First-principles data

Q: What does DFT (PBEsol) give for NaTiF5 in Immm?
A: The formation energy is -3.27 eV/atom.